Simulation summary

Compound	Symmetry	System	Theory	Remark	Result
ReSSe	-	2D sheet	LDA	-	density of states within about 0.2 eV of the Fermi energy 0.510 states/eV per atom
SiSCl2	C2/m, no. 12	in the unit cell of SiSBr2	r2SCAN	doubtful	density of states within about 0.2 eV of the Fermi energy 0.285 states/eV per atom
MnRu6Al	P4/mmm, no. 123	-	revPBE	-	density of states within about 0.2 eV of the Fermi energy 1.167 states/eV per atom; spin polarization near EF 6.91 %; maximum site-projected spin moment 2.027 μ_B
W3Mo	Cmmm, no. 65	-	PBEsol	-	density of states within about 0.2 eV of the Fermi energy 0.497 states/eV per atom; avg. Fermi velocity vF 7.509 10⁵ m/s; directionally averaged bare plasma frequency 7.811 eV; orientationally averaged ρλ figure of merit 7.489 10⁻¹⁶ Ω m²
θ-dinickel silicide	P6_3/mmc, no. 194	-	PBEsol	-	density of states within about 0.2 eV of the Fermi energy 0.569 states/eV per atom
In2GaSbAs2	P3m1, no. 156	-	PBEsol	-	density of states within about 0.2 eV of the Fermi energy 0.072 states/eV per atom
molybdenum mononitride	P6_3/mmc, no. 194	(10-10) in-plane biaxial strain of +1.6%, no out-of-plane cell relaxation	r2SCAN	-	density of states within about 0.2 eV of the Fermi energy 0.387 states/eV per atom
Zr2TaTiSi4	Pm	+3% uniaxial strain along [100], other dimensions held	PBEsol	-	density of states within about 0.2 eV of the Fermi energy 0.430 states/eV per atom; E_strained − E_unstrained 13.72 meV per atom; uniaxial stress σ (positive in tension) 8.817 GPa
Sr2TiTaO6	P4/mmm, no. 123	applied [110]–[001] shear of +1.5%	vdW-DF-C09	-	density of states within about 0.2 eV of the Fermi energy 0.197 states/eV per atom; E_strained − E_unstrained 0.761 meV per atom; stress in shear 1.325 GPa
AuCu3Sn4	C2/m, no. 12	applied [010]–[100] shear of +4.5%	MS2	-	density of states within about 0.2 eV of the Fermi energy 0.312 states/eV per atom
Ge2YGaTe5	R3m	-	rev-vdW-DF2	-	density of states within about 0.2 eV of the Fermi energy 0.364 states/eV per atom
TaWSe4	P-6m2, no. 187	-	LAK	-	density of states within about 0.2 eV of the Fermi energy 0.398 states/eV per atom
TiTaO4	P-4m2, no. 115	under 4 GPa	LAK	-	density of states within about 0.2 eV of the Fermi energy 0.358 states/eV per atom; spin polarization near EF 80.49 %; maximum site-projected spin moment 0.811 μ_B
Al2NI	P-6m2, no. 187	in the unit cell of Ga2NI	vdW-DF	-	density of states within about 0.2 eV of the Fermi energy 0.213 states/eV per atom
ZrMoTe4	P-6m2, no. 187	-	LDA	-	density of states within about 0.2 eV of the Fermi energy 0.346 states/eV per atom
Sn4SiGe5	Imm2, no. 44	+1.5% (001) biaxial strain	PBE	-	density of states within about 0.2 eV of the Fermi energy 0.106 states/eV per atom; E_strained − E_unstrained 3.166 meV per atom; mean in-plane stress σ∥ (positive = tensile) 1.195 GPa
TiSi2C2Sn	Imm2, no. 44	-	r2SCAN	-	density of states within about 0.2 eV of the Fermi energy 0.365 states/eV per atom; spin polarization near EF -43.62 %; maximum site-projected spin moment 0.949 μ_B
Hf2InC MAX phase	P63/mmc	-	PBE	-	density of states within about 0.2 eV of the Fermi energy 0.250 states/eV per atom
beta-tin-type indium monoantimonide	-	(001) in-plane biaxial strain of +1%, no out-of-plane cell relaxation	r2SCAN	-	density of states within about 0.2 eV of the Fermi energy 0.394 states/eV per atom; avg. Fermi velocity vF 12.45 10⁵ m/s; E_strained − E_unstrained 2.171 meV per atom; mean in-plane stress σ∥ (positive = tensile) 1.197 GPa
Ni2BiBr	P-6m2	at 10 GPa	PBEsol	-	density of states within about 0.2 eV of the Fermi energy 0.386 states/eV per atom; avg. Fermi velocity vF 5.163 10⁵ m/s
GePbC2	P3m1	-	r2SCAN	-	density of states within about 0.2 eV of the Fermi energy 0.242 states/eV per atom; avg. Fermi velocity vF 5.362 10⁵ m/s
HfWSe8	P422, no. 89	-	revTPSS	-	density of states within about 0.2 eV of the Fermi energy 0.284 states/eV per atom
Ag2PbGeO4	P-3m1, no. 164	-	PBE+D3(BJ)	-	density of states within about 0.2 eV of the Fermi energy 0.368 states/eV per atom
TaNbVN3	Amm2, no. 38	-	SCAN	-	density of states within about 0.2 eV of the Fermi energy 0.109 states/eV per atom